At the r2SCAN+rVV10 level, the band of the bend of OH bonded to two Sn (the lower in wavenumber of 2 such; 6 modes per cell) on hydroxylated rutile SnO2(110), with 4.7 terminal OH and 4.7 bridging OH per nm² (1.3 nm² cell) (remark: such values missed their lab check in r2SCAN+rVV10) shows a harmonic wavenumber (intensity-weighted mean) of 1037 cm-1 and a harmonic wavenumber with D in place of H of 758 cm-1.
At the r2SCAN on r2SCAN+rVV10 geometries level, reacted H2S (split into SH (on Al) and H (on O)) on clean α-Al2O3(0001) surface (adsorption density 0.73 nm⁻²) (remark: other products may be lower) shows a shift of the vacuum level by the adsorbate (relative to the adsorbate-free surface) of 0.57 eV.
According to LAK ΔSCF on r2SCAN geometries, a Ga atom (neighbours O at 1.77, 1.86, 1.87 and 1.88 Å; nearest metal Zn at 3.03 Å) in amorphous oxide with a metal composition of In:Ga:Zn = 5:1:3 (undefected host, quenched structure no. 2) (remark: not checked against measurements; a learned potential made the glass) has a core-level Ga 2p binding-energy shift (relative to its element's mean in the defect-free film) of 0.00 eV.
According to RPBE//rev-vdW-DF2, H2 adsorbed on the Mo(321) surface precovered with 10.8 × 10^14 F atoms/cm² (slab area 1.11 × 10⁻¹⁴ cm² per cell) (remark: a rough estimate, and no saddle) has an energy to press the molecule through the layer, relative to the gas of 0.59 eV.
According to r2SCAN+rVV10, the reaction [C2H2N3]* + HfCp(NMe2)3 → NMe2* + [C2H2N3]Hf(C5H5)(NMe2)2 (HfCp(NMe2)3 = (cyclopentadienyl)tris(dimethylamido)hafnium) at a full inhibitor layer of 1,2,4-triazole (bound by triazole + NH2* → C2H2N3* + NH3; 3.4 per nm²) on a-Si3N4 with 4.3 NH2/nm² and 4.3 NH/nm² (1.16 nm² of surface per supercell) (remark: not checked against measurements; from a constrained structure, not a true saddle; its edge-sharing tetrahedra may be unusually reactive; one patch of a glass that a learned potential made; the slab has a lower form) has a transition-state energy (relative to the separated reactants) of 0.24 eV and an activation barrier (from the adsorbed state) of 1.10 eV.
According to LAK on r2SCAN geometries, an O atom (bonded to 1 In, 1 Ga and 2 Zn at 1.88 to 2.18 Å) in amorphous oxide with a metal composition of In:Ga:Zn = 2:2:1 (undefected host, quenched structure no. 2) (remark: such values missed their lab check; a learned potential made the glass) has a quadrupole coupling C_Q of ¹⁷O of 2.27 MHz.
According to HISS + one-dimensional multiphonon theory with HSE06 coupling, a Zr-on-Hf substitution adjacent to a H interstitial defect in monoclinic hafnium oxide (N↑ − N↓ equivalent to 1 μB at q = 0 and 0 μB at q = -1, higher-lying local minimum at q = 0) (remark: one charge is never the lowest (negative U); one vibration describes it poorly; depends on where the coupling is taken; such values missed their lab check badly, and real capture can be far faster) has a direct multiphonon capture cross-section at 300 K (electron capture at charge 0) of 1.2e-17 cm².
At the PBE0-D3(BJ)//ωB97X-D3(BJ) level, the gas-phase DI channel e⁻ + CHCl → 2e⁻ + CCl⁺ + H (remark: a ground state's spin is unsure) shows a thermochemical threshold energy at 0 K of 12.29 eV.
At the ωB97M-V/C-PCM//B3LYP-D4 level, breaking of the Si–O bond in the SiO2 model compound Si(OSiH3)3-OH by HF combined with H3PO4 under aqueous conditions (3 additional explicit water molecules, 1 M preassociated etchant, associative pathway) (remark: this method missed its lab check; the change with temperature is unreliable) shows a log10 of the Eyring rate per bond in s⁻¹ (80 °C, 1 mol/L of preassociated etchant) of 1.6 and a log10 of the Eyring rate per bond in s⁻¹ (160 °C, 1 mol/L of preassociated etchant) of 1.6.
At the HSE06 on r2SCAN+rVV10 geometries level, Mo:HfO2, monoclinic P21/c, with Mo on 6.25% and compensating vacancies on 3.12% of the cation sites (stress-free, Hf29Mo2O64 SQS supercell, one configuration) (remark: not checked against measurements) shows a calculated band gap (counting any defect levels) of 3.01 eV.
According to LAK on r2SCAN geometries, an O atom (bonded to 2 In and 2 Zn; 3.36 Å from the defect) at an O vacancy (charge 0; the missing O was bonded to 3 In; nearest metals In at 1.3 Å, In at 1.9 Å, In at 2.6 Å, In at 3.6 Å and Zn at 3.8 Å) in amorphous oxide with a metal composition of In:Ga:Zn = 3:1:2 (remark: such values missed their lab check; a learned potential made the glass) has a quadrupole coupling C_Q of ¹⁷O of 1.83 MHz.
According to DLPNO-CCSD(T)/CBS//B3LYP-D4 plus ωB97M-V/SMD solvation, the aqueous reaction HF + H13FSi9 (SMILES F[Si]12[SiH2][SiH]3[SiH2][SiH]([SiH2][SiH]1[SiH2]3)[SiH2]2) → H14F2Si9 (SMILES F[Si]1(F)[SiH2][SiH]2[SiH2][SiH]([SiH3])[SiH2][SiH]1[SiH2]2) (undissociated molecules at 1 mol/L in pure water, no explicit solvent) (remark: checked against only a few measurements; the continuum hydrates HF too weakly) has a Gibbs energy of reaction at 25 °C of -97.1 kJ/mol.